{"compound": "amorphous InGaZnO4 with one O atom replaced by N", "system": "O site, original bond lengths 1.82 Å (Ga), 2.01 Å (Zn), 2.11 Å (In)", "method": "DFT-HSE06", "remark": "a learned potential made the glass; not checked against measurements, and a related check on crystals missed; a single hole may be bound too weakly; one site in one model", "effective correlation energy U [eV]": -0.59}
{"compound": "O_i in a-Ga2O3", "system": "peroxo species when q = 0, r(O–Ga) = 1.97, 2.01 Å and, for the partner atom, r(O′–Ga) = 1.88, 2.12 Å", "method": "HSE06 (relaxed in HSE06)", "remark": "a learned potential made the glass; not checked against measurements, and a related check on crystals missed; one site in one model", "effective correlation energy U [eV]": -1.04}
{"compound": "O vacancy in the near-interface region of SiO2 on polar-face GaN", "system": "Ga-face (0001) GaN/a-SiO2 interface 1, site 1.2 Å into the SiO2, bonded to 1 Ga + 1 Si", "method": "TASK", "remark": "one site in one model; the same calculation in HSE06 missed its lab check", "effective correlation energy U (charge +1) [eV]": -0.54}
{"compound": "oxygen interstitial (O_i) in a-In-Ga-Zn-O with In:Ga:Zn = 1:3:2", "system": "at a site where it rests at charge 0 as a peroxide ion, with O bonded to Zn at 1.98 Å, Zn at 2.07 Å, and O bonded to Ga at 1.85 Å, Ga at 2.13 Å", "method": "DD-PBE0", "remark": "a learned potential made the glass; not checked against measurements, and a related check on crystals missed; a single hole may be bound too weakly; one site in one model; includes a lasting rearrangement of the glass", "effective correlation energy U [eV]": -0.56}
{"compound": "Si vacancy near the interface of SiO2 on the (0001) and (000-1) faces of 4H-SiC", "system": "interface 1: SiO2 on the (0001) Si-polar face of 4H-SiC, site 3.2 Å into the 4H-SiC, 4 C neighbours", "method": "DFT-HSE06", "remark": "one site in one model; this method missed its lab check", "effective correlation energy U (charge -2) [eV]": 0.63, "effective correlation energy U (charge -3) [eV]": 0.51}
{"compound": "oxygen interstitial (O_i) in a-In-Ga-Zn-O with In:Ga:Zn = 3:2:1", "system": "at a site where it rests at charge 0 as a peroxide ion, with O bonded to In at 2.15 Å, Zn at 2.17 Å, In at 2.55 Å, and O bonded to Ga at 1.88 Å, Zn at 2.19 Å", "method": "HISS", "remark": "a learned potential made the glass; not checked against measurements, and a related check on crystals missed; a single hole may be bound too weakly; one site in one model", "effective correlation energy U [eV]": -0.66}
{"compound": "oxygen interstitial (O_i) in a-In-Ga-Zn-O with In:Ga:Zn = 1:4:1", "system": "peroxo species when q = 0, r(O–Ga) = 1.95, 2.09 Å and, for the partner atom, r(O′–Ga) = 1.92, 1.96 Å", "method": "HISS", "remark": "a learned potential made the glass; not checked against measurements, and a related check on crystals missed; a single hole may be bound too weakly; one site in one model", "effective correlation energy U [eV]": -0.13}
{"compound": "N on O's site in amorphous In-Ga-Zn oxide (In:Ga:Zn = 5:1:6)", "system": "mean over sites", "method": "DD-PBE0", "remark": "a learned potential made the glass; not checked against measurements, and a related check on crystals missed; a single hole may be bound too weakly", "effective correlation energy U [eV]": -0.02}